Simulation summary

## TaB<sub>2</sub> (space group P6/mmm), one C atom captured by the Ta monovacancy, 3-fold B-coordinated C, matrix B moved away from the lattice positions
r2SCAN meta-GGA results
remark: the real crystal is probably full of vacancies, unlike this ideal one
shortest carbon-boron distance: 1.46 angstrom
C–vacancy distance (vacancy on the nearest ideal Ta site): 1.25 angstrom
separation between the carbon atom and the closest vacant boron lattice site: 2.1 angstrom